First-principles data

Calculations on BaPbF$_6$ [R$\bar{3}$, #148] with DFT-r2SCAN yield an electrons per atom (filled shells, F 2p) of 5.6 and a band centre from the valence band top (filled shells, F 2p) of -1.02 eV. Calculations on DyAs [Fm-3m] with DFT-r2SCAN yield a states at the Fermi level of 0.083 per eV per atom. With DFT-r2SCAN, we obtain for Y$_5$InAl$_2$ [I4/mcm, #140] a magnetisation of 0.070 T and a spin polarisation at Fermi level of 14 %. With DFT-HSE06, we obtain for CaH$_2$Br$_2$ [P$\bar{1}$, #2] a calculated least direct gap of 6.26 eV and a calculated band gap with spin-orbit coupling of 6.07 eV. Calculations on Pr5C2Br8 [P-1] with r2SCAN+rVV10 yield a hole mass (at 4° from a) of 0.51 m_e and a hole mass (at 9° from b) of 2.4 m_e. Calculations on CrMn$_2$AsN [I$\bar{4}$2m, #121] with DFT-r2SCAN yield a formation energy of -0.46 eV per atom. Calculations on C$_{30}$H$_{24}$CoN$_8$O$_{10}$ [P$\bar{1}$, #2] with r2SCAN+rVV10 yield an elastic constant (C24) of 24.5 GPa, an elastic constant (C25) of -16.0 GPa, an elastic constant (C26) of -10.3 GPa, an elastic constant (C34) of 13.8 GPa, an elastic constant (C35) of -18.8 GPa and an elastic constant (C36) of -16.3 GPa. With DFT-r2SCAN, we obtain for SrMgIn6 [P4/mmm] a resistivity times mean free path along worst axis of 19.0 ×10⁻¹⁶ Ω m². Calculations on Cu$_4$Ti$_7$S$_{16}$ [R3m, #160] with DFT-HSE06 yield a calculated least direct gap of 0.50 eV, a calculated band gap with spin-orbit coupling of 0.39 eV and a calculated least direct gap with spin-orbit coupling of 0.48 eV. Calculations on HfGaGe [Cmcm, #63] with DFT-r2SCAN yield an interband ε2 (0.5 eV) of 39, an interband ε2 (0.75 eV) of 29, an interband ε2 (1 eV) of 23, an interband ε2 (1.25 eV) of 21, an interband ε2 (1.5 eV) of 19 and an interband ε2 (2 eV) of 20. With DFT-r2SCAN, we obtain for TiCoNiIr [Pmmm, #47] a bulk modulus of 225 GPa. With DFT-r2SCAN, we obtain for Sr$_2$Rh$_4$ZnSn$_3$ [P$\bar{4}$m2, #115] a mean Bader basin volume (Sr) of 18.6 Å³, a mean Bader basin volume (Rh) of 23.6 Å³, a mean Bader basin volume (Zn) of 16.1 Å³ and a mean Bader basin volume (Sn) of 22.1 Å³.